HSE06 ΔSCF on r²SCAN+rVV10 geometries run on amorphous InGaZnO₄ with a surface OH density of 6.9 nm⁻², surface Zn atom (bonded to 3 O, and to O of the adsorbate; 0.8 Å below the adsorbate-free surface's top heavy atom) beside intact adsorbed MoO2Cl2, coverage 0.86 per nm² (remark: its lab check passed, but had no case like this; one small patch, and a learned potential made the glass; the surface is metastable, as it has a lower form; partly dissociated, with a bond stretched by over 18%; its calibration, in a metal, may not carry over; at best metastable, as a reacted form is lower; a bond of the surface opens) finished: core-level Zn 2p3/2 binding energy (from the vacuum level of the adsorbate-free surface, calibrated to one measured line) = 1026.24 eV
HSE06 ΔSCF on r²SCAN+rVV10 geometries run on (0001) face of wurtzite-structure ZnO after hydroxylation, carrying 5.6 OH bridges per nm², surface Zn atom (bonded to 3 O, and to Cl of the adsorbate; 1.3 Å below the adsorbate-free surface's top heavy atom; one of 2 alike) beside the adsorbed product of the step O-H* + HfCl4 → O-HfCl3* + HCl, coverage 0.92 per nm² (remark: its lab check passed, but had no case like this; the slab has an unscreened polarization field; the slab's own field lowers the top's lines by roughly 0.2 eV against the substrate's; its calibration, in a metal, may not carry over; the product may have lower forms) finished: core-level Zn 2p3/2 binding energy (from the vacuum level of the adsorbate-free surface, calibrated to one measured line) = 1024.41 eV